## Si5C3 (space group I-42m)
PBEsol results
V/N: 12 A^3/atom

## In3BSbPAs2 (space group Cm)
PBEsol results
density of states N(E) averaged over approximately EF ± 0.2 eV: 0.115 states/eV per atom
Hill shear modulus: 23.83 GPa
VRH Young's modulus: 63.03 GPa
Poisson's ratio (Voigt–Reuss–Hill average): 0.323
empirically predicted hardness HV: 3.598 GPa
isotropic aggregate VP: 4.052 km/s

## Li2Tl2STe3 (space group C2), +1% biaxial strain in the (001) plane, other dimensions held
r2SCAN results
energy difference ΔE with respect to the unstrained lattice: 1.193 meV per atom
mean in-plane stress (negative in compression): 0.597 GPa

## LaBi2O4Br (space group P4/mmm), +1.6% uniaxial strain along [100], other dimensions held
vdW-DF3-opt1 results
energy difference ΔE with respect to the unstrained lattice: 2.187 meV per atom
σ_uniaxial (tensile > 0): 2.420 GPa

## Al2S3 (aluminum sulfide) (space group R-3)
PBEsol results
static dielectric constant ε0: 14

## Li2HfO3 (space group C2/m)
r2SCAN results
static dielectric constant ε0: 24

## MoSbBi (space group I4/mmm), +0.5% biaxial strain in the (001) plane
rVV10 results
minimum optical phonon frequency ω_min at the Γ point (imaginary modes negative): 10.87 1/cm

## MgRh3B (space group P63/mmc)
PET-OMAD-S (machine-learned potential) results
bulk modulus: 181 GPa